Calculated properties

[r2SCAN meta-GGA] hydrogen interstitial near the interface between monoclinic HfO2(001) and amorphous SiO2, 3.2 Å from interface 2 in a-SiO2, bonded to 1 O for q = +1 and to 1 Si for q = -1 (remark: one site in one model; its depth differs with its charge; the same calculation in HSE06 missed its lab check): spacing of the (q/q−1) and (q+1/q) charge transition levels, U_eff = ε(q/q−1) − ε(q+1/q), at q = 0 = -2.55 eV
[r2SCAN meta-GGA] N on O's site in amorphous InGaZnO4 (cooled at 270 K/ps), at an O site originally bonded to Zn at 1.89 Å, Zn at 1.95 Å, Zn at 2.10 Å, In at 2.17 Å (remark: a learned potential made the glass; not checked against measurements, and a related check on crystals missed; a single hole may be bound too weakly; one site in one model): effective electron–electron correlation energy U = -0.08 eV
[r2SCAN meta-GGA] interstitial H near the interfaces of HfO2 on an interfacial SiO2 layer on Si(001), 6.5 Å into Si from interface 1, upper Si(001)/SiO2 interface, 2 Si bonds at q = +1, 1 Si bonds at q = -1 (remark: one site in one model; its depth differs with its charge; the same calculation in HSE06 missed its lab check): spacing of the (q/q−1) and (q+1/q) charge transition levels, U_eff = ε(q/q−1) − ε(q+1/q), at q = 0 = -0.07 eV
[r2SCAN meta-GGA] a Si vacancy near the interface of SiO2 on Si(110), 2.9 Å into the Si from interface 1, at a site bonded to 4 Si (remark: one site in one model; a nearby site is lower; a lower state of another sort isn't counted; the same calculation in HSE06 missed its lab check): spacing of the (q/q−1) and (q+1/q) charge transition levels, U_eff = ε(q/q−1) − ε(q+1/q), at q = 0 = 0.64 eV, spacing of the (q/q−1) and (q+1/q) charge transition levels, U_eff = ε(q/q−1) − ε(q+1/q), at q = -1 = 0.32 eV
[TASK] missing O atom near the interface of amorphous Al2O3 with amorphous In3GaZn2O8, a-Al2O3 side, 3.2 Å from interface 2, site with 3 Al nearest neighbors (remark: one site in one model; a nearby site is lower; a lower state of another sort isn't counted; not converged with the cell's size; a lower structure may be missing; the same calculation in HSE06 missed its lab check): spacing of the (q/q−1) and (q+1/q) charge transition levels, U_eff = ε(q/q−1) − ε(q+1/q), at q = +1 = -0.93 eV
[HSE06 hybrid DFT] N on O's site in amorphous In-Ga-Zn oxide (In:Ga:Zn = 1:4:1), at an O site originally bonded to Ga at 1.83 Å, Ga at 1.87 Å, In at 2.25 Å (remark: a learned potential made the glass; not checked against measurements, and a related check on crystals missed; a single hole may be bound too weakly; one site in one model): effective electron–electron correlation energy U = 0.79 eV
[TASK] H interstitial near the amorphous Al2O3/amorphous SiO2 interface, 3.6 Å from interface 2 in a-SiO2, bonded to 1 O for q = +1 and to 1 Si for q = -1 (remark: one site in one model; a lower state of another sort isn't counted; the same calculation in HSE06 missed its lab check): spacing of the (q/q−1) and (q+1/q) charge transition levels, U_eff = ε(q/q−1) − ε(q+1/q), at q = 0 = -1.27 eV
[HSE06 (relaxed in HSE06)] O interstitial defect in amorphous In2O3, site that forms a peroxide in charge state 0, with O–In bond lengths of 2.13 and 2.32 Å for one O and 2.18, 2.20 and 2.47 Å for the other (remark: a learned potential made the glass; not checked against measurements, and a related check on crystals missed; one site in one model): effective electron–electron correlation energy U = 0.23 eV
[r2SCAN meta-GGA] O2 as a molecular interstitial in an amorphous Ga2O3 matrix, site bordering a void, geometry at charge 0: spin-triplet O2, both O atoms without metal bonds (remark: a learned potential made the glass; not checked against measurements, and a related check on crystals missed; one site in one model; in a larger cell the conduction band may take its electrons): effective electron–electron correlation energy U = -1.65 eV
[HISS] C vacancy near the interface of SiO2 on 4H-SiC(1-100), site coordinated to 4 Si in the 4H-SiC layer, at a distance of 5.6 Å from interface 1 (remark: one site in one model; the same calculation in HSE06 missed its lab check): spacing of the (q/q−1) and (q+1/q) charge transition levels, U_eff = ε(q/q−1) − ε(q+1/q), at q = +1 = 0.25 eV, spacing of the (q/q−1) and (q+1/q) charge transition levels, U_eff = ε(q/q−1) − ε(q+1/q), at q = 0 = 0.99 eV
[HISS] SiO2 on Si0.5Ge0.5(001) strained to Si, Si dangling bond (backed by two Si and one Ge, a model of the Pb1 centre) near the interface, 1.0 Å into the Si0.5Ge0.5 from interface 1 (remark: one site in one model; the same calculation in HSE06 failed its lab check on Si and SiC): spacing of the (q/q−1) and (q+1/q) charge transition levels, U_eff = ε(q/q−1) − ε(q+1/q), at q = 0 = 1.11 eV
[DD-PBE0] interstitial O in non-crystalline In-Ga oxide of metal ratio In:Ga = 3:1, peroxide-type site, coordination in charge state 0: O_a (Ga 1.90 Å, In 2.24 Å, In 2.45 Å), O_b (In 2.18 Å, In 2.28 Å) (remark: a learned potential made the glass; not checked against measurements, and a related check on crystals missed; a single hole may be bound too weakly; one site in one model): effective electron–electron correlation energy U = -1.24 eV
[HSE06 hybrid DFT] self-trapped holes (a peroxide at charge +2) in amorphous In-Ga-Zn oxide (In:Ga:Zn = 1:2:1), on atoms within a few Å of an O site at the top of the valence band, originally bonded to Zn at 1.89 Å, Zn at 1.92 Å, Zn at 1.94 Å (remark: a learned potential made the glass; not checked against measurements, and a related check on crystals missed; a single hole may be bound too weakly; one site in one model; includes a lasting rearrangement of the glass): effective electron–electron correlation energy U = -1.16 eV
[HSE06 hybrid DFT] a Si vacancy near the interface of HfO2 on Si(001), 8.5 Å into the Si from interface 1, the upper (001) face of Si against HfO2, at a site bonded to 4 Si (remark: one site in one model; the defect moves or rebonds away from this site; not converged with the cell's size; this method missed its lab check): spacing of the (q/q−1) and (q+1/q) charge transition levels, U_eff = ε(q/q−1) − ε(q+1/q), at q = 0 = 0.36 eV, spacing of the (q/q−1) and (q+1/q) charge transition levels, U_eff = ε(q/q−1) − ε(q+1/q), at q = -1 = 0.40 eV
[TASK] near-interface Si dangling bond with three Si back-bonds at Al2O3/Si(001), 0.6 Å from the bottom Al2O3/Si(001) interface (interface 2), on the Si side (remark: one site in one model; the same calculation in HSE06 failed its lab check): spacing of the (q/q−1) and (q+1/q) charge transition levels, U_eff = ε(q/q−1) − ε(q+1/q), at q = 0 = 0.79 eV
[HSE06 hybrid DFT] an O vacancy near the interface of Si4O5N2 on Si(001), 1.3 Å into the amorphous Si4O5N2 from interface 2, at a site bonded to 2 Si (remark: one site in one model; this method missed its lab check): spacing of the (q/q−1) and (q+1/q) charge transition levels, U_eff = ε(q/q−1) − ε(q+1/q), at q = +1 = -1.63 eV
[DD-PBE0] interstitial O in non-crystalline In-Ga oxide of metal ratio In:Ga = 1:2, at a site where it rests at charge 0 as a peroxide ion, with O bonded to Ga at 1.95 Å, In at 2.31 Å, In at 2.54 Å, and O bonded to In at 2.19 Å, In at 2.22 Å, In at 2.49 Å (remark: a learned potential made the glass; not checked against measurements, and a related check on crystals missed; a single hole may be bound too weakly; one site in one model): effective electron–electron correlation energy U = 0.07 eV
[HISS] +2 charge state of the peroxide created when holes self-trap in amorphous 2:1:2 In-Ga-Zn oxide, on atoms within a few Å of an O site at the top of the valence band, originally bonded to In at 2.06 Å, In at 2.08 Å, Zn at 2.09 Å, Zn at 2.20 Å (remark: a learned potential made the glass; not checked against measurements, and a related check on crystals missed; a single hole may be bound too weakly; one site in one model; a lower form of another sort isn't counted): effective electron–electron correlation energy U = -0.68 eV
[HISS] missing O atom near the interface of amorphous Al2O3 with amorphous InGa3Zn2O8, 2.6 Å from interface 1 in a-InGa3Zn2O8, coordinated by 1 Ga and 2 Zn (remark: one site in one model; includes a wider rearrangement of the stack; not converged with the cell's size; a lower structure may be missing; the same calculation in HSE06 missed its lab check): spacing of the (q/q−1) and (q+1/q) charge transition levels, U_eff = ε(q/q−1) − ε(q+1/q), at q = +1 = -1.17 eV
[HISS] H interstitial near the amorphous Al2O3/amorphous InGaZnO4 interface, 4.5 Å from interface 1 in a-InGaZnO4, bonded to 1 O for q = +1 and to 1 Ga for q = -1 (remark: one site in one model; the H stays a proton, with its electrons on the stack's own atoms; its depth differs with its charge; the same calculation in HSE06 missed its lab check): spacing of the (q/q−1) and (q+1/q) charge transition levels, U_eff = ε(q/q−1) − ε(q+1/q), at q = 0 = -2.35 eV
[HSE06 hybrid DFT] an interstitial O2 molecule in amorphous In-Ga-Zn oxide (In:Ga:Zn = 1:1:4), at a site beside a void where it rests at charge 0 as a triplet O2 molecule, with O bonded to Zn at 2.44 Å, and O bonded to no metal (remark: a learned potential made the glass; not checked against measurements, and a related check on crystals missed; one site in one model): effective electron–electron correlation energy U = 0.73 eV
[HSE06 hybrid DFT] N on O's site in amorphous In-Zn oxide (In:Zn = 2:1), at an O site originally bonded to In at 2.10 Å, In at 2.18 Å, In at 2.26 Å, In at 2.26 Å (remark: a learned potential made the glass; not checked against measurements, and a related check on crystals missed; a single hole may be bound too weakly; one site in one model): effective electron–electron correlation energy U = -0.66 eV
[TASK] vacant N site close to the coherent, pseudomorphic Al0.25Ga0.75N/GaN(0001) interface, 6.1 Å inside Al0.25Ga0.75N, measured from interface 1 with the Ga-polar (0001) face of GaN, bonded to 1 Al and 3 Ga (remark: one site in one model; the same calculation in HSE06 missed its lab check): spacing of the (q/q−1) and (q+1/q) charge transition levels, U_eff = ε(q/q−1) − ε(q+1/q), at q = +2 = -0.18 eV, spacing of the (q/q−1) and (q+1/q) charge transition levels, U_eff = ε(q/q−1) − ε(q+1/q), at q = +1 = 2.88 eV, spacing of the (q/q−1) and (q+1/q) charge transition levels, U_eff = ε(q/q−1) − ε(q+1/q), at q = 0 = 0.16 eV
[HISS] interstitial H near the interface of pseudomorphic Si0.5Ge0.5 on Si(001), 4.2 Å into the Si0.5Ge0.5 from interface 1, bonded to 2 Si at charge +1, bonded to 1 Si at charge -1 (remark: one site in one model; the same calculation in HSE06 missed its lab check): spacing of the (q/q−1) and (q+1/q) charge transition levels, U_eff = ε(q/q−1) − ε(q+1/q), at q = 0 = -0.38 eV
[DD-PBE0] N-for-O substitution in amorphous In-Zn oxide with 5 In to every 1 Zn, mean value over the sites (remark: a learned potential made the glass; not checked against measurements, and a related check on crystals missed; a single hole may be bound too weakly): effective electron–electron correlation energy U = -0.04 eV
[HSE06 hybrid DFT] self-trapped holes (a peroxide at charge +2) in amorphous In-Ga-Zn oxide (In:Ga:Zn = 5:1:3), on atoms within a few Å of an O site at the top of the valence band, originally bonded to Zn at 1.89 Å, In at 2.07 Å, In at 2.24 Å, In at 2.24 Å (remark: a learned potential made the glass; not checked against measurements, and a related check on crystals missed; a single hole may be bound too weakly; one site in one model): effective electron–electron correlation energy U = -0.48 eV
[HSE06 (relaxed in HSE06)] O interstitial in amorphous In-Ga-Zn-O (In:Ga:Zn = 3:2:1), site with a peroxide configuration at q = 0, O–Ga and O–In bonds of 1.86 and 2.18 Å on one O and 2.16 and 2.17 Å on the other, respectively (remark: a learned potential made the glass; not checked against measurements, and a related check on crystals missed; one site in one model; includes a lasting rearrangement of the glass): effective electron–electron correlation energy U = -0.80 eV
[DD-PBE0] interstitial O2 molecule in a-InGaO with In:Ga = 1:1, at a site beside a void where it rests at charge 0 as a triplet O2 molecule, with O bonded to In at 2.43 Å, and O bonded to In at 2.42 Å (remark: a learned potential made the glass; not checked against measurements, and a related check on crystals missed; one site in one model): effective electron–electron correlation energy U = 0.79 eV
[HISS] missing O atom near the interface of amorphous HfO2 with amorphous Al2O3, 1.7 Å from interface 2 in a-HfO2, coordinated by 1 Al and 2 Hf (remark: one site in one model; includes a wider rearrangement of the stack; the carrier is trapped on other atoms nearby; not converged with the cell's size; the same calculation in HSE06 missed its lab check): spacing of the (q/q−1) and (q+1/q) charge transition levels, U_eff = ε(q/q−1) − ε(q+1/q), at q = 0 = -0.09 eV
[DD-PBE0] O2 molecule at an interstitial site in amorphous InGaZnO with an In:Ga:Zn ratio of 3:1:1, site bordering a void, geometry at charge 0: spin-triplet O2, both O atoms without metal bonds (remark: a learned potential made the glass; not checked against measurements, and a related check on crystals missed; one site in one model; includes a lasting rearrangement of the glass): effective electron–electron correlation energy U = 0.34 eV
[HISS] N_O defect in a-In-Ga-Zn-O with a cation ratio of In:Ga:Zn = 2:1:1, at an O position whose bonds to In were 2.10, 2.17, 2.19 and 2.38 Å long before the defect was created (remark: a learned potential made the glass; not checked against measurements, and a related check on crystals missed; a single hole may be bound too weakly; one site in one model; includes a lasting rearrangement of the glass): effective electron–electron correlation energy U = 0.07 eV
[r2SCAN meta-GGA] N on O's site in amorphous In-Ga-Zn oxide (In:Ga:Zn = 4:1:1), at an O site originally bonded to In at 2.04 Å, In at 2.09 Å, In at 2.12 Å (remark: a learned potential made the glass; not checked against measurements, and a related check on crystals missed; a single hole may be bound too weakly; one site in one model): effective electron–electron correlation energy U = 0.44 eV